Calculated properties

According to BEEF-vdW, rhombohedral ordered MgGa$_{0.5}$In$_{1.5}$O$_{4}$ [R3m] has a m$_{e}$* of 0.23 m0.

At the SCAN+rVV10 level, tetragonal Cs$_{2}$SnBr$_{4}$I$_{2}$ [I4/mmm] shows a m$_{e}$* of 0.40 m0.